Computed values

Q: What does rev-vdW-DF2 give for hexagonal Mo2S3Se [P-6m2]?
A: The lattice constant a is 3.199 Å and the lattice constant c is 25.00 Å.

Task: estimate the PBE result for La substituting for Zr (site 1 of 2) in Zr2TiSiO8 [I-4m2] (1 in 6).
Answer: lattice constant a 6.868 Å, lattice constant c 6.277 Å, mean distance from the doped site to its 8 nearest neighbours 2.416 Å and change in volume per atom 3.810 %

Q: What does PBEsol give for rhombohedral GaBP2 [R3m]?
A: The lattice constant a is 3.508 Å and the lattice constant c is 17.58 Å.

Task: estimate the PBEsol result for a substitutional Sb impurity at the Si site (Sb_Si) (site 2 of 5) in trigonal SiC [P3m1] (1/20 substitution).
Answer: lattice constant a 3.109 Å, lattice constant c 12.70 Å, mean distance from the doped site to its 4 nearest neighbours 2.058 Å and change in volume per atom 2.116 %

Q: What does r2SCAN give for As substituting for N (site 3 of 6) in GaAlN2 [P1] (1 in 12)?
A: The lattice constant a is 3.218 Å, the lattice constant b is 5.212 Å, the lattice constant c is 8.527 Å, the mean distance from the doped site to its 4 nearest neighbours is 2.244 Å and the change in volume per atom is 7.324 %.

Task: estimate the LDA result for tetragonal Ga2InSb3 [I-4m2].
Answer: lattice constant a 4.381 Å, lattice constant c 18.58 Å, density 5.769 g/cm³, mean distance to the nearest neighbour 2.661 Å and shortest distance between two atoms 2.639 Å

Q: What does r2SCAN give for orthorhombic Zn2Cd3Te5 [Imm2]?
A: The lattice constant a is 4.496 Å, the lattice constant b is 22.66 Å and the lattice constant c is 6.363 Å.

Task: estimate the PBE+D3(BJ) result for a substitutional Sn impurity at the Bi site (Sn_Bi) in hexagonal Al2Bi2Cu2S3Cl8 [P6_3/m] (1/4 substitution).
Answer: lattice constant a 6.519 Å, lattice constant c 23.08 Å, mean distance from the doped site to its 3 nearest neighbours 2.824 Å and change in volume per atom -0.214 %

Q: What does PBE give for InGaO3 [R32]?
A: The lattice constant a is 5.330 Å and the lattice constant c is 14.08 Å.

Q: What does PBEsol give for Fe substituting for Ti (site 2 of 2) in Ti2HfCN2 [Imm2] (1 in 10)?
A: The lattice constant a is 3.086 Å, the lattice constant b is 4.319 Å, the lattice constant c is 9.267 Å, the mean distance from the doped site to its 6 nearest neighbours is 2.215 Å and the change in volume per atom is -0.023 %.

Q: What does PBEsol give for tetragonal BiIn [P4/nmm]?
A: The lattice constant a is 4.873 Å and the lattice constant c is 4.910 Å.
As measured, it has a = 5, c = 4.77 Å (PH4I type (B10)).

Task: estimate the r2SCAN result for orthorhombic Pt2MoW [Pmm2].
Answer: lattice constant a 2.735 Å, lattice constant b 4.481 Å and lattice constant c 4.956 Å

Q: What does PBEsol give for a substitutional Sn impurity at the Hf site (Sn_Hf) in delta-HfN (x_Sn = 12.5%)?
A: The lattice constant a is 4.558 Å, the mean distance from the doped site to its 6 nearest neighbours is 2.383 Å and the change in volume per atom is 4.608 %.

Q: What does PBE+D3(BJ) give for triclinic Zr2HfSe6 [P-1]?
A: The lattice constant a is 3.735 Å, the lattice constant b is 6.052 Å and the lattice constant c is 9.861 Å.

Q: What does rev-vdW-DF2 give for trigonal ScGe2SbSe5 [P3m1]?
A: The lattice constant a is 3.961 Å, the lattice constant c is 15.98 Å, the density is 5.405 g/cm³, the mean distance to the nearest neighbour is 2.745 Å and the mean spacing of the layers is 15.98 Å.

Q: What does PBEsol give for a substitutional Ga impurity at the Al site (Ga_Al) (site 1 of 2) in triclinic Al4Li9 [P-1] (1/8 substitution)?
A: The lattice constant a is 4.426 Å, the lattice constant b is 5.320 Å, the lattice constant c is 9.512 Å, the mean distance from the doped site to its 14 nearest neighbours is 2.904 Å and the change in volume per atom is -0.966 %.